rhombohedral NbRuLi2O6 (R3, no. 146) by DFT-HSE06 -> theoretical energy gap 2.46 eV
tetragonal chromium(II) oxide (CrO) (P42/mmc, no. 131) by DFT-HSE06 -> V/N 11.7 Å³/atom
monoclinic Mo5O14Cl2 (0 0 1) surface (P21, no. 4) by r2SCAN+rVV10 -> IP 8.40 eV
tetragonal SnRu2Co2Sc2Sb (P4mm, no. 99) by DFT-r2SCAN -> V/N 15.5 Å³/atom
triclinic PtSr3N2S2 (P-1, no. 2) by DFT-r2SCAN -> V/N 23.4 Å³/atom
BeCN2 (P21/c) by Slack's formula on r2SCAN's elastic constants -> κ_L (Slack, 300 K) 15.7 W/m-K
hexagonal Ca3CSe (P63mc, no. 186) by DFT-r2SCAN -> maximum local magnetic moment 0.16 μB, saturation magnetisation μ_0M_s 0.00 T, Fermi-level spin polarization magnitude 0.00 %
SrBeGe (P63/mmc) by DFT-r2SCAN -> ρ 4.25 g cm⁻³, formation energy with respect to competing phases 30 meV atom⁻¹, cohesive energy 3.61 eV per atom, N(E_F) 0.20 per eV per atom
orthorhombic Ba3Ca2B3O9Cl (C2221, no. 20) by DFT-r2SCAN -> ρ 4.19 g cm⁻³, formation energy with respect to competing phases 37 meV atom⁻¹, cohesive energy 6.15 eV per atom
Y2Tc2O7 (Fd-3m) by DFT-r2SCAN -> bulk modulus K 202 GPa
monoclinic VCaO3 (P21, no. 4) by DFT-r2SCAN -> theoretical min. direct gap 1.66 eV
cubic Ga2FeLi (Fm-3m, no. 225) by DFT-r2SCAN -> bulk modulus K 83 GPa
cubic barium sulfate (BaSO4) (P-43m, no. 215) by DFT-r2SCAN -> ρ 3.86 g cm⁻³, formation energy with respect to competing phases 165 meV atom⁻¹, cohesive energy 4.98 eV per atom; vs lab value: BaSO4 (Pnma): cohesive energy = 2929 kJ/mol (298 K, enthalpy of atomisation at 298.15 K); BaSO4 (barite, Pnma): density = 4.47 g/cm³
cubic cobalt ditelluride (CoTe2) (Pa-3, no. 205), j: 0.44, double counting: fixed, bands: r2scan, kelvin: 600 by r2SCAN+DMFT at 600 K with J = 0.44 eV and a fixed double counting -> DMFT magnetic-ion character of the band-edge states (lesser of the two edge values, 0 if there is no gap or a broad band defines it) 0.00 %
orthorhombic AlGa3Au2 (C2221, no. 20) by DFT-r2SCAN -> formation energy from the elements -0.24 eV per atom
rhombohedral NbTa3Os4Cu8O24 (R-3, no. 148) by r2SCAN+U -> modulus of rigidity 81 GPa, Young's modulus 218 GPa
monoclinic Ni3Cr3V (P21/m, no. 11) by DFT-r2SCAN -> V/N 11.9 Å³/atom
cubic Mn4B6O12Te (4 1 1) surface (I-43m, no. 217) by r2SCAN+U (remark: may be polar) -> E_surf 0.90 J/m²
monoclinic Y2C3Se (C2/m, no. 12) by DFT-r2SCAN -> V/N 18.1 Å³/atom
hexagonal Rh2GaFe3O9 (P63/mcm, no. 193) by r2SCAN+U (remark: the magnetic order is undecided) -> maximum local magnetic moment 3.77 μB, saturation magnetisation μ_0M_s 0.36 T, ferromagnetic stabilization energy relative to the lowest competing magnetic order -276 meV per magnetic atom
BaIr5B3 (P1) by DFT-r2SCAN -> ρ 13.37 g cm⁻³, formation energy with respect to competing phases 121 meV atom⁻¹, cohesive energy 6.54 eV per atom, N(E_F) 0.61 per eV per atom
triclinic Ga8Mg8NaK4Rb2NH2O2F48 (P1, no. 1) by DFT-r2SCAN -> ρ 3.19 g cm⁻³, cohesive energy 4.39 eV per atom
triclinic RhAg2SiSe5 (P-1, no. 2) by r2SCAN+rVV10 -> ρ 6.31 g cm⁻³, formation energy with respect to competing phases 177 meV atom⁻¹, cohesive energy 3.61 eV per atom, N(E_F) 0.20 per eV per atom
orthorhombic NiSi2S5 (Pnma, no. 62) by r2SCAN+rVV10 -> V/N 19.7 Å³/atom
monoclinic Ge2SeS (Pm, no. 6) by rev-vdW-DF2 -> magnetic moment per atom 0.00 μB/atom
monoclinic MoScSbO6 (P21, no. 4) by r2SCAN+rVV10 (remark: the magnetic order is undecided) -> magnetic moment per atom 0.00 μB/atom
triclinic CuSnO6H6 (P-1, no. 2) by DFT-HSE06 -> theoretical min. direct gap 3.86 eV
monoclinic OsFeO4 (P2/c, no. 13) by DFT-r2SCAN -> bulk modulus K 209 GPa
Li7Zr2O9 (Cm) by DFT-HSE06 -> theoretical min. direct gap 4.53 eV
triclinic Nb2ZrO5 (P-1, no. 2) by DFT-r2SCAN -> ρ 5.81 g cm⁻³, formation energy with respect to competing phases 49 meV atom⁻¹, cohesive energy 7.07 eV per atom
cubic Hg3B2H8Te2 (I213, no. 199) by r2SCAN+rVV10 -> ρ 6.29 g cm⁻³, cohesive energy 2.53 eV per atom
trigonal Fe2Mn6Nb3Zr (0001) surface (P3m1, no. 156) by DFT-r2SCAN -> E_surf 2.24 J/m²